Calculated properties

1. Al$_5$NAs$_4$ (#8): PBEsol average electron effective mass 0.12 m₀
2. CaHf$_4$S$_8$ (#166), Zr atom occupying a Hf lattice site (site 1 of 2), 1/8 substitution: PBEsol near-Fermi-level density of states (DOS, window half-width ≈ 0.4 eV) 0.305 states/eV per atom
3. (010)-oriented Sc$_2$Ag$_2$SnS$_6$ surface (#12), 16.7 Å thick layer: r2SCAN CBM depth below vacuum 4.31 eV
4. (100)-oriented ordered PbS$_{0.25}$Te$_{0.75}$ surface (#12), 21.8 Å thick layer: PBEsol CBM depth below vacuum 4.45 eV
5. LiH$_3$N$_3$C$_3$O$_3$Cl (#160), S atom occupying a Cl lattice site, 1/4 substitution: HSE06 computed widest gap in the density of states around E$_F$ 2.715 eV, computed occupied-unoccupied gap 2.015 eV, total spin magnetic moment of the cell 1 Bohr magnetons, largest local magnetic moment (spin contribution) 0.516 Bohr magnetons
6. (11-20)-oriented ordered Zr$_{0.5}$Ti$_{0.5}$NbN$_2$ surface (#156), 7.5 Å thick layer: r2SCAN work function 3.78 eV
7. NaLiZnO2 (C2/m), (100) surface, 10.5 Å film: HSE06 computed minimum direct band gap 3.393 eV
8. Ba$_2$As (#62): OFR2 near-Fermi-level density of states (DOS, window half-width ≈ 0.4 eV) 0.730 states/eV per atom
9. ordered Nb$_2$In$_{0.5}$Ga$_{0.5}$B (#187), neutral vacant B site, 32-atom supercell, elemental reference states: HSE06 (remark: doubtful: it includes the strain energy of another functional's geometry) E$_{form}$ 3.57 eV
10. Hf4TiVN4 (Cm): PBEsol mean atomic volume 12.5 Å3/atom
11. LaRh$_2$CoB (#123), neutral Co on the La site, 30-atom supercell, elemental reference states: MACE-MPA-0 (machine-learned potential) E$_{form}$ 3.40 eV
12. Mn$_6$ZnGeN$_2$ (#123), neutral N on the Zn site, 40-atom supercell, elemental reference states: SevenNet-0 (machine-learned potential) E$_{form}$ 0.69 eV